Simulation summary

## monoclinic InGaAlSb₃ in Cm, no. 8, uniaxial strain ∥ [001]: +3%, transverse dimensions constant
PBEsol results
lowest zone-centre optic mode frequency (negative when imaginary): 46.58 cm⁻¹

## tetragonal Ru₅Mo₃ in P4/mmm, no. 123
SevenNet-l3i5 (machine-learned potential) results
lowest zone-centre optic mode frequency (negative when imaginary): 75.64 cm⁻¹

## tetragonal NaPb₂GaO₄ in I4̄2m, no. 121
MACE-MPA-0 (machine-learned potential) results
lowest zone-centre optic mode frequency (negative when imaginary): 58.27 cm⁻¹

## L12 titanium trialuminide in Pm3̄m, no. 221, -2% uniaxial strain parallel to [110]
EAM (force field) results
lowest zone-centre optic mode frequency (negative when imaginary): 225.3 cm⁻¹

## Cr6Al2O in P-3m1
MACE-MPA-0 (machine-learned potential) results
remark: doubtful: it relaxed to a cell whose proportions differ from the given one's by over 8%
lowest zone-centre optic mode frequency (negative when imaginary): 78.84 cm⁻¹

## cubic TaPdCuIn in F4̄3m, no. 216
PET-OMat-S (machine-learned potential) results
lowest zone-centre optic mode frequency (negative when imaginary): 116.6 cm⁻¹

## Au5Zn4Pb in P4/mmm
PBEsol results
lowest zone-centre optic mode frequency (negative when imaginary): 25.71 cm⁻¹

## orthorhombic V₁₅Nb in Cmmm, no. 65
PET-OMat-S (machine-learned potential) results
lowest zone-centre optic mode frequency (negative when imaginary): 81.02 cm⁻¹

## monoclinic Y₂WMoSi₂C in Cm, no. 8
PET-OMAD-S (machine-learned potential) results
lowest zone-centre optic mode frequency (negative when imaginary): 139.5 cm⁻¹

## orthorhombic Co₂Cu₄AgTi in Pmm2, no. 25
MACE-MPA-0 (machine-learned potential) results
lowest zone-centre optic mode frequency (negative when imaginary): 68.51 cm⁻¹

## tetragonal LaPbO₂Br in I4mm, no. 107
PBEsol results
lowest zone-centre optic mode frequency (negative when imaginary): 66.56 cm⁻¹

## hexagonal dinickel boride (Ni₂B) in P6₃/mmc, no. 194
PBEsol results
lowest zone-centre optic mode frequency (negative when imaginary): 83.41 cm⁻¹